We ran r2SCAN+rVV10 on Pd(111) on top of SnSe(100) (Pnma) (remark: this method failed a lab check: work of separation) and found that its work of separation is 1.71 J/m².